First-principles data

CaMgGe (calcium magnesium germanide) (space group Pnma), (001)-oriented surface, film thickness 4.1 Å; r2SCAN; theoretical electronic band gap 0.52 eV
YScCTe (11-20) surface (space group P63mc), film thickness 5.5 Å; HSE06; theoretical electronic band gap 1.04 eV
Pb3CdS2Se2 (11-20) surface (space group R-3m), film thickness 4.2 Å; SCAN+rVV10; theoretical electronic band gap 2.04 eV
intermetallic BaPt2Ga2 (100) surface (space group P4/nmm), film thickness 8.9 Å; HSE06; theoretical electronic band gap 0.00 eV